First-principles data

At the r2SCAN+rVV10 level, cubic Rb2AgIrCl6 in Fm-3m shows a conduction-band effective mass of 0.41 mₑ.